revTPSS gives orthorhombic ordered Si₀.₅Ge₀.₅ (Amm2) (+1.5% shear strain between [100] and [001]) an energy relative to the unstrained structure of 1.039 meV/atom and a shearing stress of 1.034 GPa.
TM gives tetragonal ordered BeSe₀.₅Te₀.₅ (I4̄2d) a mean atomic volume of 19 A^3/atom.
PET-OMat-S (machine-learned potential) gives cubic Mg-La compound Mg₃La (Pm3̄m) a lowest zone-centre optic mode frequency (negative when imaginary) of 124.2 cm⁻¹.
LAK gives tetragonal Mg-Ta-Ti compound MgTa₂Ti (P4/mmm) a mean atomic volume of 19 A^3/atom.